Computed values

compound & case & method & remark & result \\
\hline
isolated Hf adatom at a close-packed step edge of Ni(100) & - & RPBE & the same calculation in r2SCAN+rVV10 missed its lab check on barriers; the adatom is metastable, as it's lower once it enters or rearranges the surface & activation energy for adatom hopping on the upper terrace 0.709 eV; diffusion barrier for hopping along the lower step edge 0.346 eV; energy barrier for an adatom at the upper step edge to hop down to the lower terrace 1.415 eV; E$_{ES}$ (hopping), descent saddle relative to terrace saddle 0.887 eV; descent saddle-point energy for the exchange mechanism, relative to the upper-edge adsorption site 0.538 eV; Ehrlich–Schwoebel barrier for exchange (step-descent saddle energy minus terrace saddle energy) 0.010 eV \\
wurtzite AlN with Zn on 8.33% of the cation sites and Zr on 8.33% of the cation sites & (0001) film at -3% biaxial strain, one quasi-random Al40Zn4Zr4N48 cell, uniform polarization reversal through the layered hexagonal structure & GGA-PBEsol & the same calculation in r2SCAN+rVV10 missed its lab check; real films switch at far lower fields & intrinsic coercive field from the maximum slope of the switching path, forward 44.1 MV/cm; E$_{c}$,int from the path's maximum slope, backward direction 43.6 MV/cm \\
a bilayer of SnSSe (Se-Sn-S from the bottom) on GaSe in AbbA CbA stacking & sites lettered from the bottom, anions in capitals, strained to a common lattice & DFT-LDA & not checked against measurements & total energy minus that of the AbbA BaC structure -3.05 meV per unit cell; interlayer gap Δz between the interfacial atomic planes 2.968 angstrom; electrostatic potential offset between vacuum plateaus (top minus bottom) -362.4 mV; interlayer shear frequency ω$_{S}$ in the rigid-layer model 17.1 cm⁻¹; wavenumber of the rigid-layer breathing mode 27.6 cm⁻¹ \\
w-Al$_{0.67}$Sc$_{0.33}$N(0001) capacitor (Pt(111) electrodes, shorted, V = 0) & 8 cation planes thick, ordered alloy with zigzag chains of the rarer cation, fcc Pt strained to fit the film, single domain, with In in place of all the outermost cations at its top interface & RPBE on r²SCAN+rVV10 geometries & not checked against measurements; a band edge is near the Fermi level in r2SCAN+rVV10, so carriers may spill into the film; an interface reacted & up-minus-down polarization difference in n-type SBH, averaged over both electrodes 0.37 eV \\
wurtzite AlN & sulfur–hafnium complex (S$_{\mathrm{N}}$–Hf$_{\mathrm{Al}}$), in its lowest form at each charge & DD-r²SCAN & not checked against measurements & P$_{min}$ (q = 0), lowest principal value of the elastic dipole tensor P$_{ij}$ (P > 0 for expansion) 27.0 eV; middle principal value of the elastic dipole tensor P$_{ij}$ at q = 0 (positive = expands the crystal) 30.5 eV; highest principal component of the elastic dipole tensor, P$_{max}$ (charge state 0, positive for expansion of the host) 30.5 eV \\
α-MoTe$_{2}$ & tin-on-molybdenum substitution, with the pure elements as reservoirs & r²SCAN+rVV10 with HSE06 band edges & not checked against measurements & formation energy (E$_{F}$ = E$_{g}$/2) 2.99 eV; thermodynamically stable charge state at E$_{F}$ = E$_{VBM}$ + E$_{g}$/2 -1 e \\
amorphous multicomponent oxide with In, Ga and Zn cations in a mole ratio of 2:1:2 & O atom (bonded to 3 In and 1 Zn; 3.69 Å from the defect) at interstitial H (charge +1; as a hydroxyl; nearest metals In at 2.6 Å, In at 2.7 Å, Ga at 2.7 Å, In at 2.8 Å and In at 3.0 Å) & r2SCAN meta-GGA & such values missed their lab check; a learned potential made the glass & ¹⁷O NMR quadrupolar coupling parameter C_Q -3.45 MHz; quadrupolar asymmetry 0.60 \\
the gas-phase dissociation Cr(CO)4(NMe3) → Cr(CO)4 + NMe3 & - & ωB97M-V//ωB97X-D3(BJ) & not checked against measurements & bond strength (BDE, 0 K) 1.42 eV \\